First-principles data

According to DFT (r2SCAN), Al-for-W substitution at the (112)[1-10] symmetric tilt grain boundary in WSi2 with the C11b structure (most stable site, solute coverage of 1 atom per 0.82 nm²) has a distance from the Al solute to the nearest Si atom of 2.59 Å, a distance from the Al solute to the nearest W atom of 3.44 Å and a V_Vor(Al solute) of 16.1 Å³.